CNTi2 [I41/amd] by r2SCAN => r2SCAN square-wire resistivity ρ (w = 8 nm, T = 300 K) 19.4 μΩ·cm
SrPt2Cd2 [I4/mmm] by r2SCAN => r2SCAN square-wire resistivity ρ (w = 8 nm, T = 300 K) 17.6 μΩ·cm
Ge2PdSr [Cmcm] by r2SCAN => r2SCAN square-wire resistivity ρ (w = 8 nm, T = 300 K) 31.4 μΩ·cm
Al2CaZn2 [I4/mmm] by r2SCAN => r2SCAN square-wire resistivity ρ (w = 8 nm, T = 300 K) 20.7 μΩ·cm
PtTl2 [I4/mcm] by r2SCAN => r2SCAN square-wire resistivity ρ (w = 8 nm, T = 300 K) 50.6 μΩ·cm
Ca3Cd3Pt2Rh [P-62m] by r2SCAN => r2SCAN square-wire resistivity ρ (w = 8 nm, T = 300 K) 40.1 μΩ·cm
rock-salt AsTh by r2SCAN => r2SCAN square-wire resistivity ρ (w = 8 nm, T = 300 K) 27.2 μΩ·cm
HgPd2 [Immm] by r2SCAN => r2SCAN square-wire resistivity ρ (w = 8 nm, T = 300 K) 10.4 μΩ·cm
Ca3NNa [P3m1] by r2SCAN => r2SCAN square-wire resistivity ρ (w = 8 nm, T = 300 K) 16.1 μΩ·cm
MgBeSi [P-6m2] by r2SCAN => r2SCAN square-wire resistivity ρ (w = 8 nm, T = 300 K) 15.4 μΩ·cm
LaGa2 [P6/mmm] by r2SCAN => r2SCAN square-wire resistivity ρ (w = 8 nm, T = 300 K) 62.4 μΩ·cm
BaAg2GeSi [I4mm] by r2SCAN => r2SCAN square-wire resistivity ρ (w = 8 nm, T = 300 K) 24.9 μΩ·cm
AlNi2Zr [Fm-3m] by r2SCAN => r2SCAN square-wire resistivity ρ (w = 8 nm, T = 300 K) 64.4 μΩ·cm
B2NbTi [Amm2] by r2SCAN => r2SCAN square-wire resistivity ρ (w = 8 nm, T = 300 K) 13.4 μΩ·cm
NaPtH3 [Pm-3m] by r2SCAN => r2SCAN square-wire resistivity ρ (w = 8 nm, T = 300 K) 3.8 μΩ·cm
MoNiB2 [Amm2] by r2SCAN => r2SCAN square-wire resistivity ρ (w = 8 nm, T = 300 K) 33.3 μΩ·cm
ZrGeSi [Cmcm] by r2SCAN => r2SCAN square-wire resistivity ρ (w = 8 nm, T = 300 K) 42.4 μΩ·cm
ordered Zr0.5Ti1.5As [I4/mmm] by r2SCAN => r2SCAN square-wire resistivity ρ (w = 8 nm, T = 300 K) 31.9 μΩ·cm
CCdTi2 [P63/mmc] by r2SCAN => r2SCAN square-wire resistivity ρ (w = 8 nm, T = 300 K) 19.7 μΩ·cm
CaGa3Pd [Cmcm] by r2SCAN => r2SCAN square-wire resistivity ρ (w = 8 nm, T = 300 K) 39.2 μΩ·cm
P2Pd2Ra [P4/mmm] by r2SCAN => r2SCAN square-wire resistivity ρ (w = 8 nm, T = 300 K) 27.8 μΩ·cm
AsKPt [P213] by r2SCAN => r2SCAN square-wire resistivity ρ (w = 8 nm, T = 300 K) 75.6 μΩ·cm
CSc2Tl [P63/mmc] by r2SCAN => r2SCAN square-wire resistivity ρ (w = 8 nm, T = 300 K) 18.7 μΩ·cm
ordered Ba0.5Ca0.5RhH3 [P4mm] by r2SCAN => r2SCAN square-wire resistivity ρ (w = 8 nm, T = 300 K) 5.0 μΩ·cm
KIr2P2 [I4/mmm] by r2SCAN => r2SCAN square-wire resistivity ρ (w = 8 nm, T = 300 K) 36.1 μΩ·cm
Ag2LiMg [Fm-3m] by r2SCAN => r2SCAN square-wire resistivity ρ (w = 8 nm, T = 300 K) 15.3 μΩ·cm
CdScZr [I4mm] by r2SCAN => r2SCAN square-wire resistivity ρ (w = 8 nm, T = 300 K) 43.5 μΩ·cm
Ag2Si2Yb [I4/mmm] by r2SCAN => r2SCAN square-wire resistivity ρ (w = 8 nm, T = 300 K) 22.2 μΩ·cm
PbPt [P63/mmc] by r2SCAN => r2SCAN square-wire resistivity ρ (w = 8 nm, T = 300 K) 24.1 μΩ·cm
NSr2 [R-3m] by r2SCAN => r2SCAN square-wire resistivity ρ (w = 8 nm, T = 300 K) 28.3 μΩ·cm
LiZrSiAs [P4/nmm] by r2SCAN => r2SCAN square-wire resistivity ρ (w = 8 nm, T = 300 K) 40.4 μΩ·cm
Al2B6Nb [P6/mmm] by r2SCAN => r2SCAN square-wire resistivity ρ (w = 8 nm, T = 300 K) 25.8 μΩ·cm